vapor-phase protonolysis Rh(C5H4Et)(CO)2 + CH3CH2OH → Rh(CH3CH2O)(CO)2 + C5H5Et, EtCpH: 1-ethylcyclopentadiene by ωB97X-D3(BJ) => H-C distance (new bond in the second product) 1.11 Å, H-C Mayer bond order (new bond in the second product) 0.92
Pt2Al3 [P-3m1], freestanding NW (wire axis ∥ [10-10], D = 0.75 nm), 20 atoms/cell, cell formula Al12Pt8 by r²SCAN (remark: not checked against measurements; partly reconstructed from the ideal cut; a lower structure may have been missed) => excess energy over the bulk crystal (0 K) 1.015 eV/atom, excess energy per nominal surface area (0 K) 1.91 J/m²
Mo at the Σ3 (112)[1-10] symmetric tilt grain boundary in fcc Cu, substituting on the most compressed Cu site, one solute atom per 0.63 nm² by r²SCAN (remark: this method missed its lab check) => segregation energy from a substitutional site in bulk Cu (negative if bound) 0.30 eV
solid C4H10BCl3O (SMILES CC[O+](CC)[B-](Cl)(Cl)Cl), molecular crystal, space group Pbcn, 8 formula units per primitive cell by r²SCAN+rVV10//rev-vdW-DF2 (remark: the same calculation in rev-vdW-DF2 missed its lab check on differences between like compounds; melting and decomposition are ignored) => log10 of the vapor pressure in Pa (25 °C) -1.5, log10 of the vapor pressure in Pa (50 °C) -0.2, log10 of the vapor pressure in Pa (100 °C) 1.8, log10 of the vapor pressure in Pa (150 °C) 3.4, sublimation temperature at a vapor pressure of 1 Torr 382 K
silicon carbide [P63mc], P_Si at the Si core of the basal-plane 90° Shockley partial dislocation, 4H polytype, Burgers vector 1/3⟨1-100⟩, line along ⟨11-20⟩, glide plane (0001), core structure: glide set, with the single-period reconstruction, one defect per 12.3 Å of line by r²SCAN (remark: this method missed its lab check in Si) => binding energy to the dislocation (positive if they attract, Fermi level 0.51 eV above the valence band) 0.61 eV, binding energy to the dislocation (positive if they attract, Fermi level 2.07 eV above the valence band) 1.68 eV
A-type lanthanum oxide, Cr_{La} defect, spin magnetic moments of 5 and 4 μB in charge states -2 and -3, respectively by DD-r²SCAN (remark: one charge is never the lowest (negative U); the spin is unsure; it has rearranged away from the named sites; the host also self-traps holes; such values missed their lab check) => emission width at 0 K (hole capture at charge -3) 0.37 eV
pentatungsten trisilicide [I4/mcm], structure type W5Si3, tensile axis ∥ [110], other σ_ij = 0 by r²SCAN (remark: not checked against measurements; in r2SCAN an instability sets in before the peak) => engineering tensile strain at the peak stress 15 %
(V_O + F) complex near the SiO2/Si0.75Ge0.25(001) interface with Si0.75Ge0.25 coherently strained to Si, depth in Si0.75Ge0.25 = 0.3 Å, relative to interface 1 by HSE (remark: one site in one model; shallow levels aren't counted) => stable charge with the Fermi level at the VBM of Si0.75Ge0.25 1 e, stable charge with the Fermi level at the CBM of Si0.75Ge0.25 -1 e
monoclinic HfO2 [P21/c], S on O's site next to a vacancy of O, on the O site with 3 Hf neighbours at a mean 2.08 Å and the O site with 3 Hf neighbours at a mean 2.08 Å, net spin 1 μB at charge +3 and 0 μB at charge +2, in a metastable form at charge +3 by HISS (remark: it has rearranged away from the named sites; one charge is never the lowest (negative U)) => mass-weighted displacement ΔQ between the charge states (+3/+2) 3.33 amu^½ Å, largest displacement of an atom between the charge states (+3/+2) 0.22 Å
hydrogen interstitial (H_i) in the vicinity of the monolayer MoS2/a-Al2O3 interface, 0.1 Å into the monolayer MoS2 from interface 2, bonded to 1 O at charge +1, bonded to 1 Al at charge -1, Fermi level at the VBM of monolayer MoS2, against H2 molecules by HSE06+D3(BJ) (remark: one site in one model; includes a wider rearrangement of the stack; its depth differs with its charge; not checked against measurements) => formation energy (charge +1) -3.83 eV
P-4m2 phase of InAlP2 with germanium substituted for 6.25% of its indium atoms (6.8×10²⁰ dopants per cm³), non-SOC calculation, ordered alloy host at its undoped r2SCAN lattice constants, periodic neutral impurity array by LAK on r²SCAN geometries (remark: not checked against measurements; other states lie between the host-like edges) => computed gap between the doped cell's filled and empty bands (at the sampled k-points) 0.185 eV
Nb_Mo in MoSi2(10-11) (hexagonal, Si termination, site depth 1.7 Å) by rev-vdW-DF2 (remark: this method missed its lab check on pure metals) => substitution energy (Nb taken from solid Nb, Mo returned to solid Mo) -0.35 eV, segregation energy (from the like site 4.6 Å deep, negative if this site is favored) -0.16 eV
H at an interstitial site in amorphous In-Sn oxide (In:Sn = 9:1 at. ratio), averaged across sites, E_F at the CBM, relative to half the H2 energy by HSE06 (relaxed in HSE06) (remark: a learned potential made the glass; not checked against measurements) => formation energy (charge +1) -1.23 eV, formation energy (charge -1, counting only the hydride at -1) 1.72 eV
aqueous reaction HfF3-OSi(OH)3 + HF (Hf–O cleavage, Hf silicate cluster model), 3 additional explicit H₂O, etchant at 1 mol L⁻¹, path starting with binding of the new group at the metal center by PBE0-D3(BJ)/SMD//B3LYP-D4 (remark: this method missed its lab check; in ωB97M-V/SMD it lies below a neighboring minimum, so is no barrier from that side; includes the metal's uptake of water; the metal may hold too few waters; forms with a further bridge, which can be much lower, were left out) => Gibbs energy of the second transition state relative to the separated reactants (H transfer, 25 °C) -75.4 kJ/mol
fluorine-terminated m-ZrO2(-111) with a F surface density of 18.0 nm⁻², reaction Zr* + F* + HCl(g) → ZrCl* + HF(g) at a top Zr atom (originally bonded to 6 F; already out on the surface, 6.4 Å from its lattice site), surface: rebuilt, cell area: 1.33 nm² by RPBE//r²SCAN+rVV10 (remark: not checked against measurements; the surface has many rebuilt forms, and lower ones may exist; the surface is metastable, as it has a lower form) => reaction energy of the ligand's uptake 0.33 eV
wurtzite AlN [P63mc], Ge on Al's site next to interstitial H, charge +1, spin 1/2, about Cs symmetry, nucleus: N with 4 Al at 1.87 to 1.90 Å, 2.32 Å from the atom with the most spin by HSE (remark: this charge is never the stable one) => isotropic ¹⁴N hyperfine coupling a 8.69 MHz, axial ¹⁴N hyperfine coupling b (A∥ = a + 2b) 3.11 MHz, quadrupole coupling eQVzz/h of ¹⁴N 0.08 MHz, net spin on the atom (in its Voronoi cell) 0.055 electrons, net s spin on the atom (in its PAW sphere) 0.004 electrons, net p spin on the atom (in its PAW sphere) 0.038 electrons